{"formula": "triclinic AlInCu2SeS3", "sg": "#1", "xc": "r2SCAN+SOC", "remark": "The undoped crystal's own electrons and holes change the coefficient by 10 μV/K or more up to 10¹⁸ per cm³ at 900 K, and the second set's often at heavier doping and lower temperature too. Those values hang on the gap, and on giving electrons and holes the same relaxation time. r2SCAN usually makes a gap too narrow. HSE06 gives these bands a gap of 1.87 eV", "undoped conductivity over relaxation time (best conducting, 600 K) [×10¹⁸ per Ω m s]": 0.00033, "undoped conductivity over relaxation time (best conducting, 900 K) [×10¹⁸ per Ω m s]": 0.017, "undoped conductivity over relaxation time (second, 600 K) [×10¹⁸ per Ω m s]": 0.00030, "undoped conductivity over relaxation time (second, 900 K) [×10¹⁸ per Ω m s]": 0.017, "undoped conductivity over relaxation time (third, 600 K) [×10¹⁸ per Ω m s]": 0.00027, "undoped conductivity over relaxation time (third, 900 K) [×10¹⁸ per Ω m s]": 0.015}
{"formula": "orthorhombic AlPS4", "sg": "#16", "xc": "r2SCAN and r2SCAN+rVV10", "highest polar longitudinal frequency [cm-1]": 604}
{"formula": "rhombohedral NbNaO3", "sg": "#161", "case": "hole carriers", "xc": "HSE06+SOC", "Seebeck coefficient at 300 K (doping 1e+18 per cm³) [μV/K]": 814, "Seebeck coefficient at 300 K (doping 1e+19 per cm³) [μV/K]": 615, "Seebeck coefficient at 300 K (doping 1e+20 per cm³) [μV/K]": 417, "Seebeck coefficient at 300 K (doping 1e+21 per cm³) [μV/K]": 221}
{"formula": "cubic AlRhY4", "sg": "#216", "xc": "r2SCAN meta-GGA", "remark": "without LO-TO splitting", "highest zone-center phonon [cm⁻¹]": 241}
{"formula": "tetragonal ScK2Si4O10F", "sg": "#87", "case": "hole carriers", "xc": "r2SCAN+SOC", "Seebeck coefficient at 300 K (doping 1e+18 per cm³) [μV/K]": 684, "Seebeck coefficient at 300 K (doping 1e+19 per cm³) [μV/K]": 486, "Seebeck coefficient at 300 K (doping 1e+20 per cm³) [μV/K]": 288, "Seebeck coefficient at 300 K (doping 1e+21 per cm³) [μV/K]": 99}
{"formula": "orthorhombic Sc2MnTeO8", "sg": "#65", "case": "temp. 300 K", "xc": "r2SCAN+U", "cubic forces at classical thermal displacements percent of harmonic": 13, "four phonon percent of heat carrying phonons scattering": 4, "tunnelling percent of conductivity": 2}
{"formula": "triclinic FeOF3", "sg": "#2", "xc": "r2SCAN+U+rVV10", "mean on site force constant (Fe) [N/m]": 327, "mean on site force constant (O) [N/m]": 414, "mean on site force constant (F) [N/m]": 133}
{"formula": "rhombohedral NdNaSe2", "sg": "#166", "case": "electron carriers", "xc": "HSE06 hybrid DFT", "Seebeck coefficient at 600 K (doping 1e+18 per cm³) [μV/K]": -605, "Seebeck coefficient at 600 K (doping 1e+19 per cm³) [μV/K]": -408, "Seebeck coefficient at 600 K (doping 1e+20 per cm³) [μV/K]": -217, "Seebeck coefficient at 600 K (doping 1e+21 per cm³) [μV/K]": -73}